{"compound": "Ga7P6As", "space_group": "R3, rhombohedral", "system": "neutral Ga-site vacancy (site 2 of 3), 28-atom simulation cell, with respect to the elemental phases", "method": "OFR2", "remark": "doubtful: it includes the strain energy of another functional's geometry", "E_f [eV]": 4.3}
{"compound": "Zr4SiC2", "space_group": "Cmcm, orthorhombic", "method": "r²SCAN", "compression modulus [GPa]": 168}
{"compound": "Ga3AlBAs5 (010) surface", "space_group": "Cm, monoclinic", "system": "5.8 Å thick film", "method": "HSE06", "theoretical band gap [eV]": 0.7}
{"compound": "Zr10AlSnSb4", "space_group": "C2", "system": "neutral Zr vacancy (6-fold site), 32-atom cell, from the pure elements", "method": "LDA", "remark": "doubtful: it includes the strain energy of another functional's geometry", "E_f [eV]": 2.1}
{"compound": "TiGa2", "space_group": "I41/amd", "system": "(001) surface, 12.1 Å film", "method": "vdW-DF-cx", "vacuum work function [eV]": 3.9}
{"compound": "FeZrBr6 (iron zirconium bromide)", "space_group": "C2/m, monoclinic", "system": "Cu replacing Fe, 1/4 substitution", "method": "PET-OMat-S (machine-learned potential)", "remark": "doubtful: it includes the strain energy of another functional's geometry", "substitution energy E_sub [eV]": 0.5}
{"compound": "NiVO4 (nickel vanadium oxide)", "space_group": "C2/c, monoclinic", "system": "(110) facet, 13.6 Å thick film", "method": "BLYP", "remark": "doubtful: it includes the strain energy of another functional's geometry", "specific surface energy [J/m²]": 0.7}
{"compound": "Pd7Au3", "space_group": "C2/m", "system": "(100) surface, 14.0 Å film", "method": "GGA-PBEsol", "specific surface energy [J/m²]": 1.8}
{"compound": "SrMg4", "space_group": "I4/m", "system": "(110) surface, 20.3 Å film", "method": "HSE06", "density of electronic states g(E) within roughly 0.2 eV on either side of the Fermi level [states/eV per atom]": 0.541}
{"compound": "ordered CdS0.875Se0.125", "space_group": "Pmm2, orthorhombic", "system": "Mn replacing Cd (site 2 of 6), 1/16 substitution", "method": "HLE16", "net spin magnetic moment per cell [μB]": 5, "largest single-site spin moment (m_max) [μB]": 4.558}
{"compound": "Ti4CoGe3", "space_group": "I4/mcm", "method": "GGA-PBEsol", "compression modulus [GPa]": 156}
{"compound": "CaNbB4 (calcium niobium boride)", "system": "(11-20) film, roughly 8 Å in thickness, outermost Ca sites occupied by Ba", "method": "HSE06", "theoretical band gap [eV]": 0.0}
{"compound": "ScNiC2 (scandium nickel carbide)", "space_group": "P4/nmm, tetragonal", "system": "(100) facet, 10.0 Å thick film", "method": "r²SCAN", "density of electronic states g(E) within roughly 0.2 eV on either side of the Fermi level [states/eV per atom]": 0.454}
{"compound": "VTaO4", "space_group": "P21/c", "method": "GAM", "density of electronic states g(E) within roughly 0.4 eV on either side of the Fermi level [states/eV per atom]": 0.422, "spin polarisation near the Fermi level [%]": 99.95, "largest single-site spin moment (m_max) [μB]": 1.938}
{"compound": "ordered Sn0.8Ge0.2Se", "space_group": "I4, tetragonal", "method": "r²SCAN", "remark": "without LO-TO splitting", "maximum zone-center phonon frequency (no LO-TO splitting) [cm⁻¹]": 165}
{"compound": "intermetallic BaRh2Zn2 (100) surface", "space_group": "I4/mmm, tetragonal", "system": "11.2 Å thick film", "method": "GGA-PBEsol", "remark": "doubtful", "density of electronic states g(E) within roughly 0.2 eV on either side of the Fermi level [states/eV per atom]": 0.678}
{"compound": "MnPtNi2N (manganese platinum nickel nitride)", "space_group": "P4/mmm, tetragonal", "system": "Cu replacing Mn, 1/8 substitution", "method": "GGA-PBEsol", "remark": "doubtful: it relaxed to a cell whose proportions differ from the given one's by over 8%", "substitution energy E_sub [eV]": 1.1}
{"compound": "NiAs-type TiSe", "system": "Bi replacing Ti, 1/18 substitution", "method": "LDA", "density of electronic states g(E) within roughly 0.4 eV on either side of the Fermi level [states/eV per atom]": 0.785}
{"compound": "TaMoSe4 (tantalum molybdenum selenide)", "space_group": "Pm, monoclinic", "method": "HSE12s", "density of electronic states g(E) within roughly 0.2 eV on either side of the Fermi level [states/eV per atom]": 0.381}
{"compound": "MgLa12In3", "space_group": "P4/mmm", "method": "r²SCAN+SOC", "formation enthalpy [eV atom⁻¹]": -0.3}
{"compound": "BaV2CoO8 (barium vanadium cobalt oxide)", "space_group": "P-3, trigonal", "method": "SevenNet-0 (machine-learned potential)", "remark": "doubtful: it relaxed to a cell whose proportions differ from the given one's by over 8%; without LO-TO splitting", "maximum zone-center phonon frequency (no LO-TO splitting) [cm⁻¹]": 839}
{"compound": "RuRh2Ga3", "space_group": "P-3m1", "system": "(10-10) surface, 7.3 Å film", "method": "SevenNet-l3i5 (machine-learned potential)", "specific surface energy [J/m²]": 1.7}
{"compound": "Cs3CdCl5", "space_group": "I4/mcm", "system": "neutral Cs vacancy (10-fold site), 36-atom cell", "method": "r²SCAN", "average outward displacement of the defect's nearest neighbors [angstrom]": 0.254, "displacement d_max of the most displaced host atom [angstrom]": 0.423}
{"compound": "intermetallic TiRhCuSn (110) surface", "space_group": "F-43m, cubic", "system": "8.8 Å thick film", "method": "HISS+SOC", "remark": "doubtful", "vacuum work function [eV]": 4.5}
{"compound": "Zr3NO (0001) surface", "space_group": "R-3, rhombohedral", "system": "20.8 Å thick film", "method": "SOGGA", "vacuum work function [eV]": 4.1}
{"compound": "ordered Hf1.5Zr0.5Rh (110) surface", "space_group": "P4/mmm, tetragonal", "system": "9.2 Å thick film", "method": "r²SCAN", "specific surface energy [J/m²]": 1.7}
{"compound": "Y3Sc4AlN8 (yttrium scandium aluminum nitride)", "space_group": "P2, monoclinic", "system": "neutral N-site vacancy (next to 1 Al, 2 Sc and 3 Y), 32-atom simulation cell, with respect to the elemental phases", "method": "r²SCAN", "remark": "doubtful", "E_f [eV]": 3.7}
{"compound": "Bi2SSe2", "space_group": "Pnma", "system": "(010) surface, 6.1 Å film", "method": "r²SCAN", "specific surface energy [J/m²]": 0.4}
{"compound": "Co6HfGe4 (cobalt hafnium germanide)", "space_group": "P-6m2, hexagonal", "method": "WC", "remark": "doubtful: it includes the strain energy of another functional's geometry", "formation enthalpy [eV atom⁻¹]": -0.3}
{"compound": "TaSn2S6 (tantalum tin sulfide)", "space_group": "C2/m, monoclinic", "system": "sheet, layer count 1", "method": "HSE06+D3(BJ)", "theoretical band gap [eV]": 0.0}
{"compound": "intermetallic Ti4VGa5 (110) surface", "space_group": "P4/mmm, tetragonal", "system": "7.7 Å thick film", "method": "r²SCAN", "vacuum work function [eV]": 4.1}
{"compound": "intermetallic U2Ni2In", "space_group": "P4/mbm, tetragonal", "method": "WC", "magnetization M [Bohr magnetons per atom]": 0.5}